{"formula": "Ge2Sb2Te2Se3", "sg": "P-3m1, trigonal", "xc": "r²SCAN, intrinsic part, bands filled at 300 K", "spin Hall conductivity (r2SCAN) [ħ/e S/cm]": 26, "r2SCAN spin Hall conductivity with spin polarization parallel to the spin current [ħ/e S/cm]": 9}
{"formula": "V9InSn2", "sg": "P-3c1, trigonal", "xc": "r²SCAN, intrinsic part, bands filled at 300 K", "spin Hall conductivity (r2SCAN) [ħ/e S/cm]": -171, "r2SCAN spin Hall conductivity with spin polarization parallel to the spin current [ħ/e S/cm]": 46}